- gaseous OsMe4, name: tetramethylosmium: binary-encounter-Bethe (BEB) theory on G0W0 levels//ωB97X-D3(BJ) (remark: not checked against measurements) total electron-impact ionization cross section at 50 eV 21.3 Å², total electron-impact ionization cross section at 70 eV 22.0 Å², total electron-impact ionization cross section at 100 eV 21.0 Å², total electron-impact ionization cross section at 200 eV 16.3 Å², total electron-impact ionization cross section at 500 eV 9.39 Å², total electron-impact ionization cross section at 1000 eV 5.65 Å²
- gaseous GaMe(iPr), name: isopropyl(methyl)gallium: binary-encounter-Bethe (BEB) theory on G0W0 levels//ωB97X-D3(BJ) (remark: not checked against measurements) total electron-impact ionization cross section at 50 eV 15.4 Å², total electron-impact ionization cross section at 70 eV 16.0 Å², total electron-impact ionization cross section at 100 eV 15.4 Å², total electron-impact ionization cross section at 200 eV 12.2 Å², total electron-impact ionization cross section at 500 eV 7.33 Å², total electron-impact ionization cross section at 1000 eV 4.53 Å²
- gaseous Mo(EtCp)H2, name: (ethylcyclopentadienyl)dihydridomolybdenum: binary-encounter-Bethe (BEB) theory on G0W0 levels//ωB97X-D3(BJ) (remark: not checked against measurements) total electron-impact ionization cross section at 50 eV 23.7 Å², total electron-impact ionization cross section at 70 eV 24.6 Å², total electron-impact ionization cross section at 100 eV 23.7 Å², total electron-impact ionization cross section at 200 eV 18.5 Å², total electron-impact ionization cross section at 500 eV 10.8 Å², total electron-impact ionization cross section at 1000 eV 6.49 Å²
- gaseous CrCp, name: (cyclopentadienyl)chromium: binary-encounter-Bethe (BEB) theory on Hartree-Fock orbitals with an ωB97M-V threshold (remark: not checked against measurements) total electron-impact ionization cross section at 50 eV 15.1 Å², total electron-impact ionization cross section at 70 eV 15.9 Å², total electron-impact ionization cross section at 100 eV 15.5 Å², total electron-impact ionization cross section at 200 eV 12.4 Å², total electron-impact ionization cross section at 500 eV 7.46 Å², total electron-impact ionization cross section at 1000 eV 4.57 Å²
- gaseous Rh(MeCp)2, name: bis(methylcyclopentadienyl)rhodium: binary-encounter-Bethe (BEB) theory on G0W0 levels//ωB97X-D3(BJ) (remark: not checked against measurements) total electron-impact ionization cross section at 50 eV 37.5 Å², total electron-impact ionization cross section at 70 eV 39.1 Å², total electron-impact ionization cross section at 100 eV 37.7 Å², total electron-impact ionization cross section at 200 eV 29.7 Å², total electron-impact ionization cross section at 500 eV 17.3 Å², total electron-impact ionization cross section at 1000 eV 10.5 Å²
- gaseous TiF(OH), name: fluoro(hydroxo)titanium: binary-encounter-Bethe (BEB) theory on G0W0 levels//ωB97X-D3(BJ) (remark: not checked against measurements) total electron-impact ionization cross section at 50 eV 6.60 Å², total electron-impact ionization cross section at 70 eV 7.27 Å², total electron-impact ionization cross section at 100 eV 7.43 Å², total electron-impact ionization cross section at 200 eV 6.41 Å², total electron-impact ionization cross section at 500 eV 4.06 Å², total electron-impact ionization cross section at 1000 eV 2.54 Å²
- gaseous Sn(tBu)(NMe2)2, name: (tert-butyl)bis(dimethylamido)tin: binary-encounter-Bethe (BEB) theory on G0W0 levels//ωB97X-D3(BJ) (remark: not checked against measurements) total electron-impact ionization cross section at 50 eV 33.3 Å², total electron-impact ionization cross section at 70 eV 34.6 Å², total electron-impact ionization cross section at 100 eV 33.2 Å², total electron-impact ionization cross section at 200 eV 25.8 Å², total electron-impact ionization cross section at 500 eV 14.9 Å², total electron-impact ionization cross section at 1000 eV 8.95 Å²
- gaseous [Al(NMe2)3]2, name: tris(dimethylamido)aluminium dimer: binary-encounter-Bethe (BEB) theory on G0W0 levels//ωB97X-D3(BJ) (remark: not checked against measurements) total electron-impact ionization cross section at 50 eV 55.8 Å², total electron-impact ionization cross section at 70 eV 58.7 Å², total electron-impact ionization cross section at 100 eV 56.7 Å², total electron-impact ionization cross section at 200 eV 44.6 Å², total electron-impact ionization cross section at 500 eV 25.9 Å², total electron-impact ionization cross section at 1000 eV 15.6 Å²
- gaseous MgH(NEt2), name: (diethylamido)hydridomagnesium: binary-encounter-Bethe (BEB) theory on Hartree-Fock orbitals with an ωB97M-V threshold (remark: not checked against measurements) total electron-impact ionization cross section at 50 eV 15.8 Å², total electron-impact ionization cross section at 70 eV 16.5 Å², total electron-impact ionization cross section at 100 eV 15.8 Å², total electron-impact ionization cross section at 200 eV 12.3 Å², total electron-impact ionization cross section at 500 eV 7.10 Å², total electron-impact ionization cross section at 1000 eV 4.27 Å²
- gaseous Ti(OEt)2, name: diethoxotitanium: binary-encounter-Bethe (BEB) theory on G0W0 levels//ωB97X-D3(BJ) (remark: not checked against measurements) total electron-impact ionization cross section at 50 eV 18.8 Å², total electron-impact ionization cross section at 70 eV 20.1 Å², total electron-impact ionization cross section at 100 eV 19.8 Å², total electron-impact ionization cross section at 200 eV 16.0 Å², total electron-impact ionization cross section at 500 eV 9.59 Å², total electron-impact ionization cross section at 1000 eV 5.86 Å²
- gaseous Sc(NH2), name: amidoscandium: binary-encounter-Bethe (BEB) theory on G0W0 levels//ωB97X-D3(BJ) (remark: not checked against measurements) total electron-impact ionization cross section at 50 eV 8.47 Å², total electron-impact ionization cross section at 70 eV 8.42 Å², total electron-impact ionization cross section at 100 eV 7.88 Å², total electron-impact ionization cross section at 200 eV 6.01 Å², total electron-impact ionization cross section at 500 eV 3.46 Å², total electron-impact ionization cross section at 1000 eV 2.08 Å²
- gaseous FeI(CO)2, name: dicarbonyliodoiron: binary-encounter-Bethe (BEB) theory on G0W0 levels//ωB97X-D3(BJ) (remark: not checked against measurements) total electron-impact ionization cross section at 50 eV 14.3 Å², total electron-impact ionization cross section at 70 eV 15.1 Å², total electron-impact ionization cross section at 100 eV 14.9 Å², total electron-impact ionization cross section at 200 eV 12.3 Å², total electron-impact ionization cross section at 500 eV 7.63 Å², total electron-impact ionization cross section at 1000 eV 4.75 Å²
- gaseous Si(NH2)3, name: triamidosilicon: binary-encounter-Bethe (BEB) theory on G0W0 levels//ωB97X-D3(BJ) (remark: not checked against measurements) total electron-impact ionization cross section at 50 eV 11.6 Å², total electron-impact ionization cross section at 70 eV 12.2 Å², total electron-impact ionization cross section at 100 eV 11.8 Å², total electron-impact ionization cross section at 200 eV 9.26 Å², total electron-impact ionization cross section at 500 eV 5.40 Å², total electron-impact ionization cross section at 1000 eV 3.26 Å²
- gaseous GaMe, name: methylgallium: binary-encounter-Bethe (BEB) theory on G0W0 levels//ωB97X-D3(BJ) (remark: not checked against measurements) total electron-impact ionization cross section at 50 eV 6.99 Å², total electron-impact ionization cross section at 70 eV 7.16 Å², total electron-impact ionization cross section at 100 eV 6.84 Å², total electron-impact ionization cross section at 200 eV 5.44 Å², total electron-impact ionization cross section at 500 eV 3.35 Å², total electron-impact ionization cross section at 1000 eV 2.12 Å²
- gaseous TaI, name: tantalum monoiodide: binary-encounter-Bethe (BEB) theory on G0W0 levels//ωB97X-D3(BJ) (remark: not checked against measurements; a ground state's spin is unsure) total electron-impact ionization cross section at 50 eV 13.3 Å², total electron-impact ionization cross section at 70 eV 12.8 Å², total electron-impact ionization cross section at 100 eV 11.6 Å², total electron-impact ionization cross section at 200 eV 8.45 Å², total electron-impact ionization cross section at 500 eV 4.66 Å², total electron-impact ionization cross section at 1000 eV 2.75 Å²
- gaseous P(OMe)2, name: dimethoxophosphorus: binary-encounter-Bethe (BEB) theory on G0W0 levels//ωB97X-D3(BJ) (remark: not checked against measurements) total electron-impact ionization cross section at 50 eV 11.9 Å², total electron-impact ionization cross section at 70 eV 12.8 Å², total electron-impact ionization cross section at 100 eV 12.6 Å², total electron-impact ionization cross section at 200 eV 10.2 Å², total electron-impact ionization cross section at 500 eV 6.06 Å², total electron-impact ionization cross section at 1000 eV 3.69 Å²